[PBEsol on HSE06 geometries] h-boron nitride [P6_3/mmc], oxygen at the nitrogen position complexed with silicon at the boron position, at the measured lattice, charge -1, spin 1/2, about C1 symmetry, nucleus: B with 3 N at 1.43 to 1.46 Å, 2.98 Å from the atom with the most spin (remark: this charge is never the stable one): ¹¹B isotropic HFCC = 1.33 MHz, b(¹¹B) (A∥ = a + 2b) = 2.51 MHz, ¹¹B quadrupolar coupling constant C_Q = 3.31 MHz, Voronoi atomic spin population ρ = 0.052 electrons
[HSE06] 3C-silicon carbide [F-43m], boron at the carbon position complexed with a carbon vacancy defect, 3C polytype, charge 0, spin 1/2, about Cs symmetry, nucleus: B with 4 Si at 1.92 to 1.97 Å, part of the defect, 4.62 Å from the atom with the most spin (remark: in a test radical the isotropic part was over 25% off the all-electron value): ¹¹B isotropic HFCC = -2.13 MHz, b(¹¹B) (A∥ = a + 2b) = 0.72 MHz
[r2SCAN on HSE06 geometries] disilicon dinitride oxide (Si2N2O) [Cmc2_1], boron at the silicon position complexed with fluorine at the oxygen position, charge -1, spin 1/2, about C1 symmetry, nucleus: B with 3 N at 1.47 to 1.49 Å, part of the defect, 3.5 Å from the atom with the most spin (remark: this charge is never the stable one; in a test radical the isotropic part was over 25% off the all-electron value): ¹¹B isotropic HFCC = -0.16 MHz, b(¹¹B) (A∥ = a + 2b) = 0.95 MHz
[PBEsol on HSE06 geometries] wurtzite gallium(III) nitride, boron at the gallium position complexed with scandium at the gallium position, charge +1, spin 1/2, about Cs symmetry, nucleus: B with 3 N at 1.49 to 1.53 Å, part of the defect, 2.82 Å from the atom with the most spin: ¹¹B isotropic HFCC = 0.72 MHz, b(¹¹B) (A∥ = a + 2b) = 0.51 MHz, ¹¹B quadrupolar coupling constant C_Q = 3.29 MHz, Voronoi atomic spin population ρ = 0.001 electrons
[HSE06] MgO [Fm-3m], B on Mg's site next to Li on Mg's site, charge +1, spin 1/2, about Cs symmetry, nucleus: B with 3 O at 1.39 to 1.42 Å, 2 Mg at 2.41 Å and 1 Li at 2.44 Å, part of the defect, 2.79 Å from the atom with the most spin (remark: HSE06, which gave the structure, may spread the hole too far; in a test radical the isotropic part was over 25% off the all-electron value): ¹¹B isotropic HFCC = -0.10 MHz, b(¹¹B) (A∥ = a + 2b) = 0.89 MHz